First-principles data

a shorted capacitor of wurtzite Al0.86B0.14N (0001) between N-ended NbN(111) electrodes, 8 cation planes thick, ordered alloy with zigzag chains of the rarer cation, rock-salt NbN strained to fit the film, single domain, at the interface that the polarization points away from; r2SCAN+rVV10 (remark: not checked against measurements; an electrode reconstructed; an interface reacted); areal density of contacts from the film's Al to the electrode's Nb 14.3 per nm²; shortest length of contacts from the film's Al to the electrode's Nb 2.92 Å; mean length of contacts from the film's Al to the electrode's Nb 3.17 Å